Computed values

At the PBEsol (partly with r2SCAN force constants) + T-matrix and Boltzmann transport level, arsenic in an interstitial position in wurtzite AlN (charge state 0, 1 unpaired electron, isotropic average) (remark: the same calculation in r2SCAN missed its lab check; leaves out scattering by the defect's spin or reorientation) shows a κph (T = 300 K, n_def = 1 × 10¹⁷ cm⁻³) of 310 W m-1 K-1, a lattice thermal conductivity (LTC) with 1 × 10^18 defects/cm^3 at T = 300 K of 291 W m-1 K-1, a phononic thermal conductivity at 300 K with 1 × 10¹⁹ defects per cubic centimetre of 214 W m-1 K-1 and a phononic thermal conductivity at 300 K with 1 × 10²⁰ defects per cubic centimeter of 88.5 W m-1 K-1.
According to PBEsol (partly with r2SCAN force constants) + T-matrix and Boltzmann transport, Au on In's site in ZnInGaO4 (space group R3m) (ordered model, neutral, averaged over directions) (remark: the same calculation in r2SCAN missed its lab check; the real, disordered material conducts heat much less well) has a κph (T = 300 K, n_def = 1 × 10¹⁷ cm⁻³) of 22.7 W m-1 K-1, a lattice thermal conductivity (LTC) with 1 × 10^18 defects/cm^3 at T = 300 K of 22.7 W m-1 K-1, a phononic thermal conductivity at 300 K with 1 × 10¹⁹ defects per cubic centimetre of 22.3 W m-1 K-1, a phononic thermal conductivity at 300 K with 1 × 10²⁰ defects per cubic centimeter of 19.4 W m-1 K-1 and a lattice thermal conductivity at 300 K for a defect concentration of 1 × 10²¹ cm⁻³ of 11.4 W m-1 K-1.
According to PBEsol (partly with r2SCAN force constants) + T-matrix and Boltzmann transport, arsenic in an interstitial position in 4H-SiC (space group P63mc, #186) (neutral defect in 4H, 1 unpaired electron, concentration 1×10^20 /cm³, isotropic average) (remark: the same calculation in r2SCAN missed its lab check; leaves out scattering by the defect's spin or reorientation; from a small supercell, whose images affect the defect strongly; rough, as a distortion around the defect is nearly unstable) has a lattice thermal conductivity at 300 K with defect scattering from force-constant changes only (defect mass neglected) of 165 W m-1 K-1.
At the r2SCAN + T-matrix and Boltzmann transport level, nickel incorporated on the indium sublattice in cubic InAs (space group F-43m, #216) (neutral charge state, spin moment 3 μB, defect density 1×10²⁰ cm⁻³) (remark: this method missed its lab check; leaves out scattering by the defect's spin or reorientation; the change in the bonds probably reaches beyond the atoms calculated; the host's gap nearly or wholly closes in this functional) shows a κL (300 K, boundary MFP 20 nm) of 2.80 W m-1 K-1, a κL (300 K, boundary MFP 100 nm) of 5.72 W m-1 K-1 and a κL (300 K, boundary MFP 1000 nm) of 11.1 W m-1 K-1.
According to r2SCAN + T-matrix and Boltzmann transport, rhodium on a lattice site in diamond cubic Si (charge state -1, free-carrier scattering neglected, defect concentration 1 × 10²⁰ cm⁻³) (remark: this method missed its lab check on dopants that give free carriers; rough, as its electronic state depends on the k-points; its structure depends on the supercell's size) has a κ_lat at 300 K with the defects modeled as pure mass disorder of 83.3 W m-1 K-1 and a lattice thermal conductivity κL at 300 K including only the force-constant perturbation of the defect of 57.1 W m-1 K-1.
At the PBEsol (partly with r2SCAN force constants) + T-matrix and Boltzmann transport level, phosphorus incorporated on the oxygen sublattice in cubic In2O3 (charge state +3, P relaxed off-center, resembling an interstitial–vacancy pair, free-carrier scattering neglected) (remark: the same calculation in r2SCAN missed its lab check on dopants that give free carriers; the defect's scattering is probably a little low) shows a κph (T = 300 K, n_def = 1 × 10¹⁷ cm⁻³) of 12.8 W m-1 K-1, a lattice thermal conductivity (LTC) with 1 × 10^18 defects/cm^3 at T = 300 K of 12.5 W m-1 K-1, a phononic thermal conductivity at 300 K with 1 × 10¹⁹ defects per cubic centimetre of 10.9 W m-1 K-1 and a phononic thermal conductivity at 300 K with 1 × 10²⁰ defects per cubic centimeter of 6.53 W m-1 K-1.
At the r2SCAN + T-matrix and Boltzmann transport level, chlorine incorporated on the antimony sublattice in zinc-blende GaSb (space group F-43m, #216) (charge state +2, free-carrier scattering neglected, defect concentration 1 × 10²⁰ cm⁻³) (remark: this method missed its lab check on dopants that give free carriers; the defect's scattering is probably a little low; rough, as an atom is too loosely held to be harmonic) shows a lattice thermal conductivity κL at 300 K including only the force-constant perturbation of the defect of 9.47 W m-1 K-1.
At the PBEsol (partly with r2SCAN force constants) + T-matrix and Boltzmann transport level, Bi on Mg's site in MgO (space group Fm-3m) (charge +3, no free-carrier scattering, 1e20 defects/cm³) (remark: the same calculation in r2SCAN missed its lab check on dopants that give free carriers; the defect's scattering is probably a little low) shows a lattice thermal conductivity κL at 300 K including only the force-constant perturbation of the defect of 43.3 W m-1 K-1.
According to HSE06 (partly with r2SCAN force constants) + T-matrix and Boltzmann transport, Ta on Ga's site in zinc-blende GaAs (space group F-43m) (charge +2, no free-carrier scattering, 1e20 defects/cm³) (remark: the same calculation in r2SCAN missed its lab check on dopants that give free carriers; the defect's scattering is probably a little low; from a small supercell, whose images affect the defect strongly) has a κL (300 K, boundary MFP 20 nm) of 4.92 W m-1 K-1, a κL (300 K, boundary MFP 100 nm) of 8.74 W m-1 K-1 and a κL (300 K, boundary MFP 1000 nm) of 14.1 W m-1 K-1.